According to LDA, Sn substituting for Ti in TiS [P63/mmc] (1 in 18) has an electronic DOS in a window of about ±0.4 eV centered on the Fermi energy of 0.694 states/eV per atom.
According to GGA-PBEsol, a neutral La vacancy in La2CuZnSi2 [P-6m2] (24-atom cell) has an electronic DOS in a window of about ±0.4 eV centered on the Fermi energy of 0.568 states/eV per atom.
At the GGA-PBEsol level, Zr<sub>Sc</sub> in monoclinic ScTi<sub>2</sub>InC [P2/m] (1 out of 6) shows an electronic DOS in a window of about ±0.4 eV centered on the Fermi energy of 0.679 states/eV per atom.
According to mBEEF, cubic PdAsS [P2<sub>1</sub>3] has an electronic DOS in a window of about ±0.4 eV centered on the Fermi energy of 0.428 states/eV per atom.
At the HSE level, GeAs2 [C2/m] shows an electronic DOS in a window of about ±0.4 eV centered on the Fermi energy of 0.378 states/eV per atom and a mixing energy relative to Ge and As in the R-3m structure of -32.91 meV/atom.
According to HSE, La<sub>U</sub> (18-fold site) in hexagonal U<sub>2</sub>Ni<sub>12</sub>P<sub>7</sub> [P-6] (1 out of 4) has an electronic DOS in a window of about ±0.4 eV centered on the Fermi energy of 0.378 states/eV per atom, a DOS spin polarization near E<sub>F</sub> of -3.36 %, a net spin magnetic moment per cell of 8.684 μB and a maximum local spin moment of 2.090 μB.
According to HSE, neutral V<sub>Ca</sub> in tetragonal CaMg<sub>2</sub>Au<sub>2</sub> [P4/mmm] (calculated in a cell of 30 atoms) has an electronic DOS in a window of about ±0.4 eV centered on the Fermi energy of 0.367 states/eV per atom.
According to GGA-PBEsol, the (010) surface plane of orthorhombic TiIr [Cmcm] (thickness t = 12.2 Å) has an electronic DOS in a window of about ±0.4 eV centered on the Fermi energy of 0.993 states/eV per atom.
According to GGA-PBEsol, neutral La<sub>i</sub> in monoclinic La<sub>2</sub>Pt<sub>6</sub>Pd<sub>2</sub>P [Cm] (calculated in a cell of 33 atoms) has an electronic DOS in a window of about ±0.4 eV centered on the Fermi energy of 0.443 states/eV per atom.
According to mTASK, neutral In<sub>Sr</sub> (site 1 of 2) in tetragonal Sr<sub>3</sub>ScIn<sub>12</sub> [P4/mmm] (calculated in a cell of 32 atoms) has an electronic DOS in a window of about ±0.4 eV centered on the Fermi energy of 0.423 states/eV per atom.
According to LDA, trigonal Co<sub>2</sub>AuCu<sub>3</sub>Sn<sub>6</sub> [P312] has an electronic DOS in a window of about ±0.4 eV centered on the Fermi energy of 0.550 states/eV per atom.
At the rMS-RPBEl level, Ga<sub>Si</sub> (site 3 of 5) in trigonal Ge<sub>2</sub>Si<sub>5</sub>C [P3m1] (5% Ga-doped) shows an electronic DOS in a window of about ±0.4 eV centered on the Fermi energy of 0.096 states/eV per atom.
At the GGA-PBEsol level, Na<sub>Al</sub> in 2H Cu<sub>3</sub>Al martensite (25% Na-doped) shows an electronic DOS in a window of about ±0.4 eV centered on the Fermi energy of 0.301 states/eV per atom.
According to AM05, TaNbCr4 [I-4m2] has an electronic DOS in a window of about ±0.4 eV centered on the Fermi energy of 1.091 states/eV per atom.
According to GGA-PBEsol, neutral C<sub>i</sub> in tetragonal TaRu<sub>3</sub>Si<sub>2</sub> [P4/mmm] (calculated in a cell of 24 atoms) has an electronic DOS in a window of about ±0.4 eV centered on the Fermi energy of 0.368 states/eV per atom.
According to r2SCAN-L, orthorhombic Ba<sub>2</sub>NiO<sub>4</sub> [Fmmm] has an electronic DOS in a window of about ±0.4 eV centered on the Fermi energy of 1.014 states/eV per atom.
According to GGA-PBEsol, ZrTi3B2 [Cm] has an electronic DOS in a window of about ±0.4 eV centered on the Fermi energy of 0.847 states/eV per atom, a G<sub>Hill</sub> of 89.14 GPa, a Young's modulus E in the Hill approximation of 223.0 GPa, an ω<sub>max</sub>(Γ) of the simulation cell of 738.5 cm-1, an alloy formation enthalpy from the C2/m parent compounds Zr<sub>2</sub>B and Ti<sub>2</sub>B of 42.88 meV/atom and a Poisson's ratio from the Hill-averaged bulk and shear moduli of 0.251.
According to r²SCAN, a neutral Mn vacancy (next to 2 Mn and 6 Sb) in Mn4SnSb3 [P-6m2] (32-atom cell) has an electronic DOS in a window of about ±0.4 eV centered on the Fermi energy of 0.392 states/eV per atom, a DOS spin polarization near E<sub>F</sub> of 16.50 %, a net spin magnetic moment per cell of 52.95 μB and a maximum local spin moment of 4.003 μB.
According to r²SCAN, neutral V<sub>Al</sub> (next to 10 Al and 2 Ni) in cubic NiAl<sub>7</sub> [Fm-3m] (calculated in a cell of 64 atoms) (remark: doubtful) has an electronic DOS in a window of about ±0.4 eV centered on the Fermi energy of 0.444 states/eV per atom.
At the GGA-PBEsol level, Bi<sub>Nb</sub> in orthorhombic NbPd<sub>2</sub> [Immm] (1 out of 9) shows an electronic DOS in a window of about ±0.4 eV centered on the Fermi energy of 0.675 states/eV per atom.
According to GGA-PBEsol, tetragonal Nb<sub>2</sub>RhCo<sub>2</sub> [P4/mbm] has an electronic DOS in a window of about ±0.4 eV centered on the Fermi energy of 0.888 states/eV per atom.
At the r²SCAN level, Mo substituting for Hf (next to 6 Hf and 8 Mn) in Hf3Mn2Ir [P4/mmm] (16.7% Mo) shows an electronic DOS in a window of about ±0.4 eV centered on the Fermi energy of 0.358 states/eV per atom, a net spin magnetic moment per cell of 0.000 μB and a maximum local spin moment of 0.000 μB.
According to r²SCAN, neutral V<sub>Ga</sub> (5-fold site) in cubic Y<sub>4</sub>FeGa<sub>12</sub> [Im-3m] (calculated in a cell of 34 atoms) has an electronic DOS in a window of about ±0.4 eV centered on the Fermi energy of 0.332 states/eV per atom, a DOS spin polarization near E<sub>F</sub> of -12.96 % and a maximum local spin moment of 2.664 μB.
According to SOGGA, Ru<sub>Hf</sub> in B1 hafnium carbide (1 out of 16) has an electronic DOS in a window of about ±0.4 eV centered on the Fermi energy of 0.296 states/eV per atom.